Compound  Symmetry  Case  Functional  Remark  Result
gas-phase reaction Al(MeCp)I2 → AlHI2 + cyclo[C(CH2)CHCHCHCH]  -  -  RPBE//PBE0-D3(BJ)  not checked against measurements  enthalpy of reaction at 298 K 145.7 kJ/mol
LaIrIn5  P4/mmm  r2SCAN structure  r²SCAN  -  v_F (Fermi-surface average) 8.27 ×10⁵ m/s
one sulfur atom substituting for silicon in the uppermost plane of the silicon-terminated (112) face of tetragonal WSi2  -  off-site relaxation of S  rev-vdW-DF2  -  vertical position of S above the clean surface's outermost atoms 0.75 Å; off-site relaxation distance of sulfur 1.55 Å; shortest d(S–Si) 2.08 Å; shortest d(S–W) 2.48 Å; net Bader charge of S -0.98 e; max. host atom displacement 0.34 Å
L12 scandium trialuminide  -  P at the Al position  GGA-PBEsol  not checked against measurements  formation energy relative to the unstrained crystal at -1.5% hydrostatic volume strain -29 meV; formation energy relative to the unstrained crystal at +1.5% hydrostatic volume strain 26 meV; E_f(ε) − E_f(0) for biaxial strain ε = -2% in the (001) plane, most favorable orientation -178 meV; E_f(ε) − E_f(0) for biaxial strain ε = +2% in the (001) plane, most favorable orientation -17 meV; change in defect formation energy at -1% strain under uniaxial stress along [100], most favorable orientation -34 meV; change in defect formation energy at +1% strain under uniaxial stress along [100], most favorable orientation -31 meV
Ge(100)-(2×1), with one OH and one H on each dimer, and every OH on the same side of the row  -  band of the O-H stretch of OH bonded to Ge (4 modes per cell) at the reacting site before the step O-H* + SiMe3(NMe2) → O-SiMe3* + HNMe2, 1.3 nm² cell  rev-vdW-DF2  not checked against measurements  surface-normal component of the infrared intensity per cell 60 km/mol
GaAs (gallium monoarsenide)  F-43m, #216  Ga-site C at the (111) ESF, in the q = +1 charge state  HSE06 on r2SCAN geometries (VASP)  not checked against measurements; uncertain by about 0.005 eV from the potential step across the fault  dopant segregation energy at the site closest to the fault plane, taken from the side of the polar fault with the lower dopant energy, negative values meaning segregation is favored -0.017 eV; dopant segregation energy at the most favorable site near the fault, taken from the side of the polar fault with the lower dopant energy, negative values meaning segregation is favored -0.033 eV
adsorbate-free W (110) facet  -  surface W atom (bonded to 10 W, and to 2 C and Mo of the adsorbate; 0.1 Å above the adsorbate-free surface's top heavy atom) beside reacted Mo(CO)6 (split into C5MoO5 (on W) and CO (on W)), coverage 0.88 × 10¹⁴ cm⁻²  PBEsol ΔSCF on r2SCAN+rVV10 geometries  its lab check passed, but had no case like this; other products may be lower  W 4f7/2 BE (vs. E_F, one-point calibration to experiment) 31.20 eV; W 4f7/2 binding energy shift relative to the substrate peak -0.19 eV
SrF2(111)  -  reaction SrH* + F* + H2(g) → SrH2* + HF(g) at a top Sr atom (originally bonded to 7 F), periodic surface cell, 1.29 nm² in area  rev-vdW-DF2//r2SCAN+rVV10  not checked against measurements  ΔE of ligand uptake 2.46 eV
reaction Ta(Cp)* + H* → Ta* + CpH* on Si-terminated TaSi2(10-12)  -  -  harmonic transition-state theory on RPBE//rev-vdW-DF2  the saddle is only one stage's, and another may be higher; DFT didn't follow the whole path  base-10 logarithm of the per-site forward rate constant in s⁻¹ at 200 °C and unit coverages -30.4; base-10 logarithm of the per-site forward rate constant in s⁻¹ at 300 °C and unit coverages -22.9; base-10 logarithm of the per-site forward rate constant in s⁻¹ at 400 °C and unit coverages -17.7; log10 of the reverse rate constant in s⁻¹ at 300 °C, per site at unit coverages 1.7
zinc-blende Si0.5Ge0.5  -  pair made of P at the Si position and a Si vacancy defect, an ordered alloy, charge 0, spin 1/2, about C1 symmetry, nucleus: Si with 4 Ge at 2.39 to 2.42 Å, 5.91 Å from the atom with the most spin  HSE  the ground state is unsure  Voronoi spin population of the atom 0.030 electrons; s-orbital spin population in the atom's PAW sphere 0.002 electrons; integrated p spin density inside the atomic PAW sphere 0.012 electrons; integrated d spin density inside the atomic PAW sphere 0.001 electrons
hydroxylated monoclinic ZrO2 (-111) facet with 4.5 μ-OH groups per nm²  -  Cl atom (in ClMoO2; bonded to Mo) of the adsorbed product of the step O-H* + MoO2Cl2 → O-MoO2Cl* + HCl, coverage 0.75 × 10¹⁴ cm⁻²  HSE06 ΔSCF on r2SCAN+rVV10 geometries  its lab check passed, but had no case like this; the product may have lower forms  Cl 2p3/2 BE (vs. E_vac of the adsorbate-free surface, one-point calibration to experiment) 203.98 eV
gaseous ReO2Cl  -  name: chlorodioxorhenium  binary-encounter-Bethe (BEB) theory on Hartree-Fock orbitals with an ωB97M-V threshold  not checked against measurements; Hartree-Fock's electronic state may differ from DFT's  Maxwellian electron-impact ionization rate coefficient at T_e = 2 eV 1.2e-16 m³/s; Maxwellian electron-impact ionization rate coefficient at T_e = 3 eV 1.2e-15 m³/s; Maxwellian electron-impact ionization rate coefficient at T_e = 5 eV 8.8e-15 m³/s; Maxwellian electron-impact ionization rate coefficient at T_e = 10 eV 5.3e-14 m³/s
titanium–chromium neutral-atom pair in isolation  -  lowest-lying state found, central collision (b = 0), energy in the centre-of-mass frame  scalar-relativistic CCSD(T)  not checked against measurements  minimum approach distance at an energy of 10 eV 1.276 Å; minimum approach distance at an energy of 30 eV 1.104 Å; minimum approach distance at an energy of 100 eV 0.883 Å; minimum approach distance at an energy of 300 eV 0.690 Å; minimum approach distance at an energy of 1000 eV 0.500 Å; minimum approach distance at an energy of 3000 eV 0.3345 Å
(0001) surface of β-Si3N4 terminated by NH2 (6.0 nm⁻²) and NH (6.0 nm⁻²)  -  etch step (*N)2(*NH)SiCl + HF(g) → (*N)2(*NH)SiF + HCl(g) (HF replacing Cl), simulation box with 1.50 nm² in-plane area  r2SCAN+rVV10  charges from the smooth valence density  atoms-in-molecules charge on the reacting silicon atom in the transition structure 2.95 e; atoms-in-molecules charge on the reacting chlorine atom in the transition structure -0.74 e; atoms-in-molecules charge on the reacting fluorine atom in the transition structure -0.82 e; atoms-in-molecules charge on the reacting hydrogen atom in the transition structure 0.71 e
the reaction CH3CH(C)NCHC* + O* → CH3C(C)NCHC* + OH* on Ni(111)  -  -  optB88-vdW//rev-vdW-DF2  the same calculation in rev-vdW-DF2 missed its lab check  activation energy relative to the separately adsorbed reactants 0.94 eV
gas-phase reaction WCl5(OH2)⁻ → WCl4(OH2)⁻ + Cl  -  -  ωB97M-V//ωB97X-D3(BJ)  not checked against measurements; far from the other functionals  energy of dissociation at 0 K 3.80 eV
adsorbate-free Mo (110) facet  -  Si atom (in SiH3; bonded to 3 H, and to 3 Mo of the surface) of the adsorbed product of the step SiH3(NiPr2) → SiH3* + NiPr2*, coverage 0.89 × 10¹⁴ cm⁻²  r2SCAN ΔSCF on r2SCAN+rVV10 geometries  its lab check passed, but had no case like this; the product may have lower forms  Si 2p3/2 BE (vs. E_F, one-point calibration to experiment) 99.71 eV
zinc blende AlN with Ca on 16.7% of the cation sites and Hf on 16.7% of the cation sites  -  stress-free, one quasi-random Al32Ca8Hf8N48 cell  GGA-PBEsol  the same calculation in HSE06 missed its lab check  calculated energy gap (counting any defect levels) 1.79 eV
a-InGaZnO (In:Ga:Zn = 10:1:1)  -  In atom (bonded to 5 O at 2.03 to 2.23 Å), pristine, quenched model 4  LAK on r2SCAN geometries  such values missed their lab check, which had only other elements; a learned potential made the glass  ¹¹⁵In quadrupolar coupling constant C_Q 81 MHz
InGaZnO4 (indium gallium zinc oxide)  P2/m, #10  Cr at the Ga position, Ga and Zn ordered in rows, charge +2, spin 1/2, about Cs symmetry, nucleus: Cr with 5 O at 1.63 to 2.15 Å, part of the defect and with the most spin  r2SCAN on HSE06 geometries  -  Voronoi spin population of the atom 1.003 electrons
a free-standing (001) film of 6 cation layers cut from polar orthorhombic (Pca21) HfO2  -  polar axis c, in-plane lattice relaxed, with areas as cut, bare, faces named by its polarization as cut  PBEsol on r2SCAN+rVV10 geometries  not checked against measurements  parent-crystal ΔE vs. bulk monoclinic (P21/c) 60.0 meV per cation
the gas-phase dissociation SeO2(OH) → SeO(OH) + O  -  -  ωB97M-V//ωB97X-D3(BJ)  not checked against measurements  bond dissociation energy at 0 K 2.43 eV
V_O + 2 H near the m-HfO2(001)/a-SiO2 interface  -  1.5 Å from interface 1, on the monoclinic HfO2 side  HSE  one site in one model; a metastable level; the passivant doesn't stay bonded at the defect; its depth differs with its charge; this method missed its lab check  +3/+2 transition energy with respect to the valence-band top of monoclinic HfO2 1.37 eV
O-site N in amorphous Ga-Zn mixed oxide ([Ga]:[Zn] = 2:1)  -  at an O site with original Ga–O bond lengths of 1.89, 1.93 and 1.96 Å  DD-PBE0  a learned potential made the glass; not checked against measurements, and a related check on crystals missed; one site in one model; includes a lasting rearrangement of the glass  (+/−) defect level below the bottom of the conduction band 2.07 eV; (+/−) defect level above the top of the valence band 2.01 eV
gas-phase DI channel e⁻ + VI4 → 2e⁻ + VI3⁺ + I  -  -  B2GP-PLYP-D3(BJ)//ωB97X-D3(BJ)  not checked against measurements; includes a large, rough spin-orbit shift; spin-contaminated  0 K thermochemical threshold energy 10.36 eV
aqueous cleavage of the Hf-O bond of Hf(OH)3-OSi(OH)3 (a cluster model of a silicate of Hf) by water  -  model with 3 extra explicit waters, bond hydrolysis in pure water  r2SCAN-D4/SMD//B3LYP-D4  this method missed its lab check; the metal has fewer neighbors than in many solids, so may react far more easily than its film; the metal may hold too few waters; ωB97M-V's barriers on metals are below measured ones; forms with a further bridge, which can be much lower, were left out  Gibbs energy of activation at 25 °C taken as the largest increase from the reactants or any preceding minimum 44.5 kJ/mol; log₁₀(k_TST/s⁻¹) per bond (pure H₂O, 25 °C) 5.0
bare MgO (100) substrate  -  C atom (bonded to O and W, and to O of the surface) of intact adsorbed W(CO)6, coverage 0.71 × 10¹⁴ cm⁻²  r2SCAN+rVV10  -  bonded C–O distance 1.24 Å; bonded C–W distance 2.28 Å; length of the C-O bond to the substrate 1.41 Å; z − z(top heavy atom of the adsorbate-free surface) 1.7 Å
gas-phase dissociative electron attachment e⁻ + Si(vinyl)Cl3 → SiCl3⁻ + C2H3  -  -  ωB97M-V//ωB97X-D3(BJ)  not checked against measurements  0 K thermochemical threshold energy 1.33 eV
gas-phase reaction SnH3(NHtBu) → SnH3(NH2) + Me2C=CH2  -  -  ωB97M-V//PBE0-D3(BJ)  not checked against measurements  Δ‡H at 298 K (one step) 273.6 kJ/mol; Δ‡G (one step, 298 K, 1 bar) 273 kJ/mol; Δ‡G (one step, 500 K, 1 bar) 273 kJ/mol; Δ‡G (one step, 700 K, 1 bar) 272 kJ/mol
the gas-phase dissociation Ir(acac)(C2H4) → Ir(C2H4) + acac  -  acac: acetylacetonato  ωB97M-V//ωB97X-D3(BJ)  not checked against measurements  bond dissociation energy at 0 K 3.66 eV
fluorinated wurtzite ZnO(10-10) with 11.9 F/nm²  -  ligand transfer F* + SiCl3(CH3) → Cl* + SiFCl2(CH3), which hands Cl to a top Zn atom (originally bonded to 4 F and 1 O), periodic surface cell, 1.34 nm² in area  transition-state theory on RPBE//r2SCAN+rVV10  r2SCAN+rVV10 missed its lab check on barriers; the surface is metastable, as it has a lower form  log10 of the rate per vacant site in s⁻¹ for barrier crossing from the gas phase, 1 Torr and 150 °C -15.1; log10 of the rate per vacant site in s⁻¹ for barrier crossing from the gas phase, 1 Torr and 250 °C -12.1; log10 of the rate per vacant site in s⁻¹ for barrier crossing from the gas phase, 1 Torr and 350 °C -10.1
sodium–manganese neutral-atom pair in isolation  -  lowest electronic state found, relative to the separated-atom limit  scalar-relativistic LDA  not checked against measurements  pair potential V(r) at r = 1.6 Å 4.389 eV; pair potential V(r) at r = 1.8 Å 2.023 eV; pair potential V(r) at r = 2 Å 0.794 eV; pair potential V(r) at r = 2.2 Å 0.134 eV; pair potential V(r) at r = 2.4 Å -0.269 eV; pair potential V(r) at r = 2.6 Å -0.306 eV